Calculations on an O vacancy with added 2 H near the interface of amorphous Al2O3 on bixbyite In2O3(001) (2.4 Å into the bixbyite In2O3 from interface 1) with TASK (remark: one site in one model; the passivant doesn't stay bonded at the defect; a nearby site is lower; a lower state of another sort isn't counted; its depth differs with its charge; the same calculation in HSE06 missed its lab check) yield a thermodynamic charge transition level ε(+4/+2) above the valence-band maximum of bixbyite In2O3 of 1.26 eV.